Calculated properties

## In3Se(10-10) slab (R-3m, No. 166), 6.8 Å film
r2SCAN+D3(BJ) results
work function φ: 4.00 eV

## Nb2Ru6B (Fm-3m), W substituting for Nb, 1 in 8
DFT-r2SCAN results
remark: doubtful: the average over energy may be far from the value at the Fermi level itself, and can even change the other way
N(E) within ~0.4 eV of EF: 0.627 states/eV per atom

## ZrNi6Ge6 (P-31m, No. 162), neutral point defect V_Ge (site 2 of 3), 39-atom cell, from the pure elements
DFT-HSE06 results
remark: doubtful: it includes the strain energy of another functional's geometry
ΔEf: 1.94 eV

## Ru2CoAl3(101) slab (P4/mmm, No. 123), 8.4 Å film
DFT-PBEsol results
mean NN distance: 2.470 Å
film thickness (nucleus to nucleus): 7.147 Å
smallest interatomic separation: 2.392 Å

## LaPt3Sb (I4mm, No. 107), neutral point defect Sb_i, 25-atom cell
DFT-PBEsol results
N(E) within ~0.4 eV of EF: 0.480 states/eV per atom

## NiCu15 (P-6m2, No. 187), neutral point defect V_Cu (site 2 of 5), 48-atom cell, Cu-rich
PET-OMAD-S (machine-learned potential) results
ΔEf: 1.20 eV

## Mg3Y3Ag2Zn (P31m), neutral Mg-on-Ag antisite, 27-atom cell
DFT-r2SCAN results
average outward displacement of the defect's nearest neighbors: 0.070 Å
largest atomic shift in the host crystal: 0.102 Å

## CaPdBi, (100) film, about 11 Å thick (on the ordered crystal's own axes), with Zn for the outermost Bi
DFT-PBEsol results
N(E) within ~0.2 eV of EF: 0.481 states/eV per atom

## Ag2In2STe2Se (C2, No. 5)
DFT-PBEsol results
bulk elastic modulus: 47 GPa

## TiPd2(001) slab (I4/mmm, No. 139), 12.9 Å film
DFT-HSE06 results
remark: doubtful: it includes the strain energy of another functional's geometry
surface energy: 1.71 J/m²

## AgCuSn (I4/mmm, No. 139)
DFT-r2SCAN results
N(E) within ~0.2 eV of EF: 0.304 states/eV per atom

## 1T-Li2NiO2
DFT-HSE06 results
magnetic moment: 0.40 μB per atom

## Zr3Hf2TiGe2P (Amm2, No. 38)
LAK results
remark: doubtful: it includes the strain energy of another functional's geometry
ΔHf: -0.88 eV per atom

## Zr3NbAl2C2 (P3m1, No. 156)
r2SCAN+SOC results
N(E) within ~0.4 eV of EF: 0.357 states/eV per atom

## Ag2MnSnS4 (I-4, No. 82), point defect Sb_Sn, 1 in 4
DFT-PBEsol results
remark: doubtful
total magnetic moment per cell: 0.110 μ_B
largest atomic spin magnetic moment: 3.919 μ_B

## Pb2TiSnO6 (I4mm, No. 107)
DFT (LDA) results
volume: 12.6 Å³/atom

## SrAu2Sn2(010) slab (P21/m, No. 11), 6.9 Å film
DFT-HSE06 results
work function φ: 3.88 eV

## Sc4CSe3 (Cmmm, No. 65), neutral point defect V_C, 32-atom cell, from the pure elements
rev-vdW-DF2 results
remark: doubtful: it includes the strain energy of another functional's geometry
ΔEf: 2.01 eV

## RhPtAl2 (Cmmm, No. 65), neutral point defect V_Rh, 32-atom cell
SCAN+rVV10 results
N(E) within ~0.4 eV of EF: 0.304 states/eV per atom

## ZnS (P3m1, No. 156), point defect As_Zn (site 1 of 8), 1 in 24
DFT-HSE06 results
remark: doubtful: the run may have ended in a false, metastable or unconverged electronic or spin state
calculated gap between the highest occupied and lowest unoccupied levels: 0.496 eV

## CsK4H5(110) slab (C2/m, No. 12), 11.5 Å film
DFT-PBEsol results
calculated smallest valence-to-conduction band gap at the same k-point: 2.227 eV

## Heusler Rh2NiSn(110) slab, 6.5 Å film
optPBE-vdW results
remark: doubtful: it includes the strain energy of another functional's geometry
surface energy: 1.47 J/m²

## Hf3TiTe8 (R-3m, No. 166), free-standing 2D crystal, 3 layers
rVV10 results
calculated electronic band gap: 0.00 eV

## Ti6GaSi (P-6m2, No. 187), point defect Ge_Si, 1 in 6
DFT-PBEsol results
substitution energy: 0.17 eV

## NaLiMnBr2Cl2 (Pm)
MACE-MPA-0 (machine-learned potential) results
transverse sound velocity vt of the polycrystalline aggregate: 1.781 km/s
elastic Debye temperature θD: 201.7 K

## PdIn (Pm-3m, No. 221), point defect Lu_In, 1 in 16
DFT-PBEsol results
N(E) within ~0.4 eV of EF: 0.349 states/eV per atom

## TiNbVIr(110) slab (F-43m, No. 216), 6.5 Å film
HSE12s results
calculated electronic band gap: 0.00 eV

## La2IrPd(010) slab (Amm2, No. 38), 5.9 Å film
PET-MAD-S 1.6 (machine-learned potential) results
surface energy: 1.21 J/m²

## Ti3Nb2Ru6Al (Pmm2), Ta substituting for Ti (next to 8 Ru), 1 in 6
DFT-r2SCAN results
lattice constant a: 3.100 Å
lattice constant b: 6.176 Å
c lattice constant: 9.273 Å
mean dopant-site bond length (CN = 8): 2.683 Å
relative variation of the volume per atom: 0.726 %

## Si2C (I41/amd, No. 141)
DFT-HSE06 results
calculated electronic band gap: 0.00 eV

## K3ScCl6 (R-3), Ti substituting for Sc, 1 in 4
DFT-HSE06 results
substitution energy: 1.90 eV

## Li3CdTi4Al4Ga4 (Fmm2, No. 42)
DFT-r2SCAN results
volume: 15.6 Å³/atom